With RPBE, we obtain for Si at the Σ3 (112)[1-10] symmetric tilt grain boundary in bcc W (one solute atom per 0.74 nm²) (remark: the same calculation in r2SCAN missed its lab check) a solute segregation energy to the lowest-energy site from a substitutional site in bulk W (negative if bound) of -0.36 eV.